First-principles data

Ag₃Al₅S₉ [C2, No. 5] / r²SCAN+rVV10 / calculated band gap E_g 2.30 eV
KThAsSe [R3m, No. 160] / DFT (r2SCAN) / total magnetic moment per atom 0.00 Bohr magnetons per atom
Ce₂SbO₂ [P3̄m1, No. 164] / DFT (r2SCAN) / heat of formation -2.80 eV per atom
SrCa₃GeSi [Pmn2₁, No. 31], (120) surface plane / the study of adsorption in HSE06+D4 (starting from r²SCAN's structures) (remark: at this coverage) / adsorption energy ΔE_O calculated with HSE06+D4 -2.30 eV
ZrAs₃ [P2₁/m, No. 11], no spin / r²SCAN+D4 / heat of formation -0.70 eV per atom
Zr2S [Pnma], (101) surface / r²SCAN+rVV10 / γ_surf 1.69 J/m²
Cd₃TeSe₂ [P3m1, No. 156], (112̄0) surface plane / r²SCAN+rVV10 / valence band maximum below the vacuum level 5.74 eV
SrCuScS3 [Cmcm] / DFT (r2SCAN) / atomic volume 20.1 Å3/atom